DFT (PBEsol) gives a neutral Y-site vacancy (V(Y)) in Y2Ir3Ga in R-3m, #166 (24 atoms/cell) (remark: doubtful: the average over energy may be far from the value at the Fermi level itself, and can even change the other way) a density of electronic states g(E) within roughly 0.4 eV on either side of the Fermi level of 0.696 states/eV per atom.
DFT-LDA gives a (100) slab of CaRh2Ge2 in P4/nmm, #129 (d_slab = 8.4 Å) a density of electronic states g(E) within roughly 0.2 eV on either side of the Fermi level of 0.441 states/eV per atom.
HSE06+D3 gives a 2D sheet of CaBi2S4 in R-3m, #166 (layer number N = 1) a calculated band gap Eg of 2.3 eV.
r2SCAN meta-GGA predicts that a neutral N-on-P antisite (site 1 of 3) in Al3NP2 in P-4m2 (48-atom cell, from the pure elements) has a formation enthalpy of -1.0 eV.
vdW-DF2 predicts that a Sn-on-Ge substitution (Sn(Ge)) in BaNi2Ge in P6_3/mmc, #194 (1 out of 8) has a density of electronic states g(E) within roughly 0.4 eV on either side of the Fermi level of 0.734 states/eV per atom.
vdW-DF2 gives a 2D sheet of AsSe2 in C2/m, #12 (2-layer) an E_vac − E_CBM of 4.5 eV.
rMS-RPBEl predicts that a (100) slab of Mg2Zn3S5 in Imm2, #44 (d_slab = 3.9 Å) (remark: doubtful: it includes the strain energy of another functional's geometry) has a surface energy per unit area of 0.3 J m⁻².
DFT (PBEsol) predicts that Ru4IrNiAl4 in P4mm, #99 (remark: without LO-TO splitting) has a highest Γ-point phonon frequency of 346 1/cm.
r2SCAN meta-GGA gives a (100) slab of RbMgAgTe2 in I-4m2, #119 (d_slab = 11.2 Å) a surface energy per unit area of 0.4 J m⁻².
PET-MAD-S 1.6 (machine-learned potential) gives a (10-10) slab of Y3RhIn2Al3 in P-62m, #189 (d_slab = 18.5 Å) a surface energy per unit area of 1.2 J m⁻².
HSE06 hybrid DFT gives Ag2HgSiSe2Te2 in C2, #5 a cell volume per atom of 29 Å3/atom.
vdW-DF2 predicts that substitutional Rh (Rh(Au)) in Au (1 out of 27) (remark: doubtful) has a density of electronic states g(E) within roughly 0.4 eV on either side of the Fermi level of 0.287 states/eV per atom.
r2SCAN meta-GGA predicts that a neutral Ge-site vacancy (V(Ge)) (site 2 of 2) in HfTiGe2O8 in P2, #3 (24 atoms/cell) has a total spin magnetic moment of the cell of 4 μB and a largest single-site spin moment (m_max) of 0.785 μB.
DFT (PBEsol) predicts that TiPtAuCu in I-4m2 has an avg. Fermi velocity vF of 1.629 10⁵ m/s, a GH of 70.16 GPa, a polycrystalline Young's modulus (Hill) of 188.8 GPa, an elastic stiffness coefficient c11 of 255.2 GPa, an elastic stiffness coefficient c12 of 189.9 GPa and an elastic stiffness coefficient c13 of 164.4 GPa.
optPBE-vdW gives Sn4SeS3C4N4F4 in Pm, #6 a heat of formation of -0.7 eV per atom.
PET-MAD-S 1.6 (machine-learned potential) gives a (100) slab of Ca2LaIr in Pnma, #62 (d_slab = 3.8 Å) a surface energy per unit area of 0.7 J m⁻².
DFT-LDA predicts that a neutral Se vacancy (next to 2 Hf and 1 Sn) in a sheet of HfSn2S2Se4 (27-atom cell) has a calculated largest eigenvalue gap in the neighborhood of the Fermi level of 0.497 eV and a calculated HOMO-LUMO gap of 0.497 eV.
HSE06 hybrid DFT gives TaPt3Ni in C2/c, #15 a calculated band gap Eg of 0.0 eV.
TM predicts that a Se-on-Cl substitution (Se(Cl)) in a sheet of ZrBrCl (with 25% selenium) has a total spin magnetic moment of the cell of 0.993 μB and a largest single-site spin moment (m_max) of 0.256 μB.
MACE-MPA-0 (machine-learned potential) gives CaMgLa2 in P4mm, #99 a heat of formation of 0.0 eV per atom.
rev-vdW-DF2 predicts that a 2D sheet of Li2PdI6 in P-31m, #162 (layer number N = 1) has a cleavage energy Ecl of 0.2 J m⁻².
HISS gives a neutral In-site vacancy (V(In)) in Mg3Rh2PdIn3 in P-62m, #189 (27 atoms/cell) a density of electronic states g(E) within roughly 0.4 eV on either side of the Fermi level of 0.340 states/eV per atom.
vdW-DF2 gives a sheet of PtS2Cl2 in C2/m (3 layers) an IP of 7.0 eV.
HSE06+D3(BJ) gives 6R-TaSe2 in R3m a density of electronic states g(E) within roughly 0.4 eV on either side of the Fermi level of 0.459 states/eV per atom.